HSE gives polar o-Hf0.5Zr0.5O2 co-doped on the cation sublattice with In (12.5%) and Ta (12.5%) (cell and ions relaxed to zero stress, single Hf12Zr12In4Ta4O64 SQS cell) (remark: not checked against measurements) a VRH bulk modulus of 179 GPa and a G_VRH of 102 GPa.

LDA predicts that polar orthorhombic (Pca21) Hf0.5Zr0.5O2 with S on 3.12% of the anion sites (cell and ions relaxed to zero stress, single Hf16Zr16O62S2 SQS cell) (remark: not checked against measurements) has a VRH bulk modulus of 221 GPa and a G_VRH of 106 GPa.

r2SCAN+rVV10 predicts that monoclinic (P21/c) Hf0.5Zr0.5O2 with Gd on 18.8% of the cation sites and compensating vacancies on 4.69% of the O sites (stress-free, one quasi-random Hf13Zr13Gd6O61 cell) (remark: not checked against measurements) has a VRH bulk modulus of 180 GPa and a G_VRH of 83 GPa.

r2SCAN+rVV10 predicts that monoclinic P21/c HfO2 co-doped with Al (6.25%) and Nb (6.25%) on the cation sublattice (cell and ions relaxed to zero stress, single Hf28Al2Nb2O64 SQS cell) (remark: not checked against measurements) has a VRH bulk modulus of 204 GPa and a G_VRH of 97 GPa.